DFT results

| compound | space group | theory | shortest distance from Cd to another atom [Å] |
|---|---|---|---|
| Cd4SeTe3 | Cm | r2SCAN | 2.688 |
| γ-H2CdO2 | - | PBE+D3(BJ) | 2.263 |